the reactant complex of the gas-phase abstraction Zr(N(CH3)2)4 + OH → Zr(CH3NCH2)(N(CH3)2)3 + H2O, doublet
functional: ωB97X-D3(BJ)
S − ΣS(free reactants) at 298 K, 1 bar: -136.2 J/(mol K)
length of the extra zirconium-oxygen bond connecting the two reaction partners: 2.01 Å
Mayer bond index of the additional Zr–O bond joining the two reactants: 0.98
sum of Hirshfeld charges on the atoms of the first reactant: 0.26 e
net spin population (α − β) on the first reactant moiety: 1.00

the reactant complex of the gas-phase insertion RhCl(CO)2 + SiHCl → Rh(SiHCl2)(CO)2, singlet
functional: ωB97X-D3(BJ)
interatomic distance R(Rh-Cl) for the bond cleaved during the reaction: 2.37 Å
rhodium-chlorine bond order from Mayer analysis for the bond that the reaction breaks: 0.44
Rh–Si distance (bond formed in the reaction): 2.79 Å
Rh-Si Mayer bond order (bond formed by the reaction): 0.27
Si–Cl distance (bond formed in the reaction): 2.24 Å
Si-Cl Mayer bond order (bond formed by the reaction): 0.80

gas-phase reaction MoH2Cp2 + Si(OH)(CH3)(OSiH3)2 → MoH(OSi(CH3)(OSiH3)2)Cp2 + H2, second reactant: a molecular model of a silanol beside a methyl; surface modeled: a low-k organosilicate
functional: PBE0-D3(BJ)//ωB97X-D3(BJ)
remark: not checked against measurements
ΔH of reaction at 298 K: -0.9 kJ mol⁻¹

amorphous indium gallium zinc oxide with an atomic ratio of In:Ga:Zn = 2:1:2, Zn atom (neighbours O at 1.91, 1.99 and 1.99 Å; H at 1.76 Å; nearest metal In at 2.93 Å; 1.76 Å from the defect) at an O vacancy with one H 3.3 Å away (charge 0; as H on metal; the missing O was bonded to 1 In, 1 Ga and 1 Zn; the metals nearest to the vacant site are In at 1.7 Å, Zn at 2.1 Å, In at 2.2 Å, Ga at 3.4 Å and In at 3.5 Å)
functional: HSE06 on r²SCAN geometries
remark: not checked against measurements; a learned potential made the glass; the isotropic part lacks core polarization; this form is never the stable one in HSE06
zinc-67 isotropic hyperfine constant: -8.0 MHz
smallest-magnitude principal component of the zinc-67 hyperfine interaction: -6.1 MHz
intermediate-magnitude principal value of the ⁶⁷Zn hyperfine tensor: -7.9 MHz
largest-magnitude principal value of the ⁶⁷Zn hyperfine tensor: -10.0 MHz

a-Ga-Zn-O (cation ratio Ga:Zn = 2:1), Zn atom (bonded to 4 O; 3.25 Å from the defect) at an O vacancy (charge 0; the missing O was bonded to 3 Ga; nearest metals Ga at 1.4 Å, Ga at 1.9 Å, Ga at 2.7 Å, Zn at 3.2 Å and Ga at 3.5 Å)
functional: HSE06 on r²SCAN geometries
remark: such values missed their lab check; a learned potential made the glass
⁶⁷Zn NMR quadrupolar coupling parameter C_Q: 13.3 MHz

the reaction Al(Me-amd)(C2H5)2* → Al(Me-amd)(C2H5)* + C2H5* on Al-terminated Ni2Al3(10-11), Me-amd: N,N'-dimethylacetamidinate
functional: r²SCAN+rVV10//rev-vdW-DF2
remark: the same calculation in rev-vdW-DF2 missed its lab check; further bonds break past the saddle
activation energy from the adsorbed reactant: 0.75 eV
energy of the activated complex relative to the reactant in the gas phase: -1.70 eV

gas-phase ligand exchange Ti(N(CH3)2)3Cp + AlCl3 → Ti(N(CH3)2)3Cl + AlCpCl2
functional: transition-state theory with Eckart tunneling on PBE0-D3(BJ)//ωB97X-D3(BJ)
remark: not checked against measurements; a lower saddle may exist; a far lower saddle may exist; the pair may be trapped as a complex; another path may be far faster
base-10 logarithm of the limiting high-pressure rate constant k<sub>∞</sub> in cm³ molecule⁻¹ s⁻¹ at 100 °C: -14.7
base-10 logarithm of the limiting high-pressure rate constant k<sub>∞</sub> in cm³ molecule⁻¹ s⁻¹ at 200 °C: -15.0
base-10 logarithm of the limiting high-pressure rate constant k<sub>∞</sub> in cm³ molecule⁻¹ s⁻¹ at 300 °C: -15.1
base-10 logarithm of the limiting high-pressure rate constant k<sub>∞</sub> in cm³ molecule⁻¹ s⁻¹ at 400 °C: -15.2

the gas-phase ligand exchange Ir(cod)Cp + AlH3 → IrH(cod) + AlH2Cp, cod: 1,5-cyclooctadiene
functional: ωB97X-D3(BJ)
distance between the Ir and C atoms of the reacting bond in the first reactant: 2.19 Å
Ir–C Mayer bond order in the first reactant (reacting bond): 1.99
Hirshfeld stockholder charge of the first reactant's iridium atom: 0.19 e
Al–H interatomic distance for the bond undergoing reaction in the second reactant: 1.59 Å
Mayer bond order in reactant 2 of the Al–H bond involved in the reaction: 0.95
Hirshfeld charge on Al in the second reactant: 0.49 e

As-site-doped InAs (F-43m) with 2.8×10²⁰ Sn atoms per cm³ (1.56% of that sublattice), without spin-orbit coupling, r2SCAN+rVV10 cell size and shape kept as before doping, periodically spaced neutral dopants
functional: TASK on r²SCAN geometries
remark: not checked against measurements; its carriers are neither clearly free nor bound
conduction-band shift ΔE<sub>c</sub> relative to the undoped crystal, aligned at the host cores: 0.046 eV
Bloch spectral weight of the CB edge: 98 %
fraction of the conduction band edge state on tin: 0.5 %

reaction SiH2I2* → SiH2I* + I* on Si-terminated PtSi(011) (axes b < a < c) precovered with 4.4 PF3 per nm², lateral cell area: 1.58 nm²
functional: harmonic transition-state theory on RPBE//rev-vdW-DF2
remark: the layer has a lower arrangement that the search missed; the surface itself rearranges; the layer rearranges into a higher form than its reference, and a lower one may exist; the search may have missed a lower arrangement of the layer; the reactant is unbound in this method, so this means little
lg(k<sub>fwd</sub>/s⁻¹) at 200 °C: -3.9
lg(k<sub>fwd</sub>/s⁻¹) at 300 °C: -1.1
lg(k<sub>fwd</sub>/s⁻¹) at 400 °C: 0.9

a-In-Ga-O (cation ratio In:Ga = 1:2), O atom (bonded to 1 In and 2 Ga; 2.33 Å from the defect) at an O vacancy (charge +2; the missing O was bonded to 1 In and 2 Ga; nearest metals Ga at 2.0 Å, Ga at 2.1 Å, In at 2.2 Å, Ga at 3.3 Å and Ga at 3.5 Å)
functional: DFT (r2SCAN)
remark: not checked against measurements; a learned potential made the glass; without the cell's charged background, about 0.2 eV higher per unit of positive charge; with the core hole its sign may differ
initial-state O 1s core-level binding energy shift relative to the O average in the defect-free film: 0.74 eV
initial-state contribution to the O 1s binding energy shift, referenced to the same atom with no defect present: 1.10 eV

amorphous indium gallium zinc oxide with an atomic ratio of In:Ga:Zn = 3:2:1, In atom (bonded to 5 O; 3.21 Å from the defect) at an O vacancy holding one H (charge +1; as H on metal; the missing O was bonded to 3 In; nearest metals In at 2.0 Å, In at 2.5 Å, In at 3.2 Å, In at 3.3 Å and Ga at 3.5 Å)
functional: DFT (r2SCAN)
remark: such values missed their lab check, which had only other elements; a learned potential made the glass
¹¹⁵In quadrupolar coupling constant C_Q: 428 MHz
asymmetry parameter of the nuclear quadrupole interaction: 0.36

CoCp2 → H<sub>2</sub>O<sub>2</sub> thermal ALD of Co on Co(0001), doses: 10 Pa for 2 s then 100 Pa for 10 s, with 5 s purges
functional: a mean-field microkinetic model on optB88-vdW//rev-vdW-DF2 (worse than guessing on published processes)
remark: this model missed its lab check; the model has no sink for the precursor's carbon, so any that stays limits growth; no sign that the precursor is stable
top of the ALD temperature window over a 50 to 400 °C sweep: 400 °C

CO adsorbed on (112)-oriented, Si-terminated tetragonal WSi<sub>2</sub> after predeposition of 14.5 Si atoms per nm², lateral cell area: 1.24 nm²
functional: r²SCAN+rVV10//rev-vdW-DF2
remark: the same calculation in rev-vdW-DF2 missed its lab check on clean surfaces; the surface itself rearranges; the search may have missed a lower arrangement of the layer
E<sub>ads</sub> (negative if bound): -1.46 eV
adsorption energy relative to that on the clean surface (positive = destabilized): -0.63 eV

AlH3(N(CH3)3) adsorbed on Al-terminated Al3Ta(110) precovered with 17.2 Al per nm², lateral cell area: 1.4 nm²
functional: rev-vdW-DF2
shortest bond from adsorbate Al to surface Al: 2.74 Å
shortest H-Al distance (adsorbate H, surface Al): 1.74 Å
Al–N bond length in the adsorbate: 2.09 Å
maximum C–N bond distance in the adsorbate: 1.49 Å
maximum Al–H bond distance in the adsorbate: 1.79 Å

amorphous In-Ga-Zn oxide (In:Ga:Zn = 3:1:1), H atom (neighbours Zn at 1.62 Å (which has 3 O), In at 2.00 Å (5 O); nearest O at 2.62 and 2.86 Å) at an O vacancy holding one H (charge 0; as H on metal; the missing O was bonded to 2 In and 2 Zn; nearest metals Zn at 1.8 Å, In at 2.1 Å, Zn at 2.5 Å, In at 2.5 Å and Zn at 3.7 Å)
functional: DFT (r2SCAN)
remark: not checked against measurements; a learned potential made the glass; it may ionize in a larger cell; this form is never the stable one in HSE06
isotropic part of the ¹H hyperfine tensor: 25.5 MHz
¹H HFCC (smallest-magnitude principal component): 23.3 MHz
¹H HFCC (intermediate-magnitude principal component): 23.7 MHz
principal hyperfine parameter A<sub>ii</sub> of ¹H (largest in magnitude): 29.4 MHz